Computed values

BaNbRhO₆ in P312
functional: SevenNet-0 (machine-learned potential)
remark: without LO-TO splitting
ω_max(Γ): 644 cm⁻¹